DFT results

Crystal, Case, Method, Mean atomic charge of Lu from Bader analysis [e], Mean atomic charge of Hf from Bader analysis [e], Mean atomic charge of Zr from Bader analysis [e], Mean atomic charge of Nb from Bader analysis [e], Mean atomic charge of O from Bader analysis [e]
tetragonal (P42/nmc) Hf0.5Zr0.5O2 with Lu on 12.5% of the cation sites and Nb on 12.5% of the cation sites, "stress-free, one quasi-random Hf12Zr12Lu4Nb4O64 cell", r²SCAN+rVV10, 2.24, 2.74, 2.70, 2.84, -1.34